First-principles data

Compound, Case, Functional, Remark, Result
amorphous indium-gallium oxide (1:5 In:Ga), "O atom (neighbours Ga at 1.83 Å (which has 4 O), Ga at 1.90 Å (4 O), Ga at 2.05 Å (4 O); 2.29 Å from the defect) at an O vacancy holding one H (charge -1; as H on metal; the missing O was bonded to 3 Ga; nearest metals Ga at 1.8 Å, Ga at 1.9 Å, Ga at 2.2 Å, Ga at 3.3 Å and Ga at 3.9 Å)", HSE06 on r2SCAN geometries, "such values missed their lab check; a learned potential made the glass; metals trap two of the electrons, and in HSE06 such forms are almost never as stable as charge +1", quadrupole coupling C_Q of ¹⁷O 5.59 MHz; field-gradient asymmetry η 0.74
amorphous In-Ga-Zn-O (In:Ga:Zn = 4:2:3), "O atom (bonded to 2 In, 1 Ga and 1 Zn; to 1 In, 1 Ga and 1 Zn without the defect; 2.44 Å from the defect) at interstitial H (charge -1; as H on metal; nearest metals In at 1.9 Å, Ga at 2.0 Å, Ga at 2.1 Å, Ga at 2.8 Å and Zn at 3.4 Å)", HSE06 on r2SCAN geometries, such values missed their lab check; a learned potential made the glass; usually not the lowest form at this charge, quadrupole coupling C_Q of ¹⁷O 2.47 MHz
amorphous Ga-Zn oxide (Ga:Zn = 5:1), "O atom (bonded to 3 Ga; 3.05 Å from the defect) at interstitial H (charge +1; as a hydroxyl; nearest metals Zn at 2.4 Å, Ga at 2.6 Å, Ga at 2.6 Å, Zn at 2.8 Å and Zn at 2.8 Å)", HSE06 on r2SCAN geometries, such values missed their lab check; a learned potential made the glass, quadrupole coupling C_Q of ¹⁷O 6.23 MHz
amorphous InGaZnO4 of low density (5.24 g/cm³), "O atom (bonded to 1 In, 1 Ga and 2 Zn at 1.94 to 2.16 Å), defect-free, quenched sample 1", r2SCAN with semicore states, "such values missed their lab check; a learned potential made the glass; the sign means little, as η is near 1", quadrupole coupling C_Q of ¹⁷O 2.80 MHz
Ga₂O₃ (amorphous), "O atom (bonded to 3 Ga; 3.10 Å from the defect) at interstitial H (charge +1; as a hydroxyl; nearest metals Ga at 2.4 Å, Ga at 2.5 Å, Ga at 2.6 Å, Ga at 2.7 Å and Ga at 3.2 Å)", r²SCAN, such values missed their lab check; a learned potential made the glass, quadrupole coupling C_Q of ¹⁷O 5.33 MHz; field-gradient asymmetry η 0.35
amorphous indium-gallium oxide (1:2 In:Ga), "O atom (bonded to 1 In and 2 Ga; 3.29 Å from the defect) at interstitial H (charge -1; as H on metal; nearest metals Ga at 1.5 Å, In at 3.0 Å, In at 3.0 Å, Ga at 3.1 Å and Ga at 3.2 Å)", HSE06 on r2SCAN geometries, such values missed their lab check; a learned potential made the glass; usually not the lowest form at this charge, quadrupole coupling C_Q of ¹⁷O 6.18 MHz
amorphous In-Ga-Zn-O (In:Ga:Zn = 4:1:1), "O atom (bonded to 4 In at 2.12 to 2.40 Å), defect-free, quenched sample 3", LAK on r2SCAN geometries, such values missed their lab check; a learned potential made the glass, quadrupole coupling C_Q of ¹⁷O 0.87 MHz
amorphous In-Ga-Zn oxide (In:Ga:Zn = 1:3:2), "O atom (of a hydroxyl; neighbours Zn at 1.96 Å (which has 4 O), In at 2.11 Å (6 O); H at 0.985 Å; 0.98 Å from the defect) at an O vacancy holding two H (charge +2; as one H on metal and a hydroxyl; the missing O was bonded to 2 Ga and 1 Zn; nearest metals Ga at 1.7 Å, Zn at 1.9 Å, Ga at 2.5 Å, Ga at 3.1 Å and In at 3.5 Å)", r²SCAN, such values missed their lab check; a learned potential made the glass, quadrupole coupling C_Q of ¹⁷O -5.94 MHz; field-gradient asymmetry η 0.77